Computed values

formula & case & theory & remark & result \\
\hline
amorphous InGaZnO4 & O atom (bonded to 2 Ga and 1 Zn; 3.02 Å from the defect) at interstitial H (charge +1; as a hydroxyl; nearest metals Ga at 2.4 Å, Zn at 2.6 Å, Ga at 2.6 Å, Ga at 3.1 Å and Zn at 3.1 Å) & DFT-r2SCAN & such values missed their lab check; a learned potential made the glass & oxygen-17 quadrupolar coupling C_Q 4.97 MHz; EFG asymmetry parameter η 0.65 \\
α-cristobalite SiO2(101) with 4.9 Q3 silanols (single Si-OH) per nm² & reaction O-Hf(C5H5)(NMe2)2* → O-Hf(C5H5)(NMeCH2)* + HNMe2 (hydrogen transfer between ligands; following O-H* + HfCp(NMe2)3 → O-Hf(C5H5)(NMe2)2* + HNMe2; the grafted Hf is bonded to one O of the surface), 1.63 nm² surface cell & transition-state theory on ωB97M-V//r2SCAN+rVV10 & not checked against measurements & log10 of the rate constant in s⁻¹ at 100 °C -8.3; log10 of the rate constant in s⁻¹ at 200 °C -3.8; log10 of the rate constant in s⁻¹ at 300 °C -0.9; log10 of the rate constant in s⁻¹ at 400 °C 1.2 \\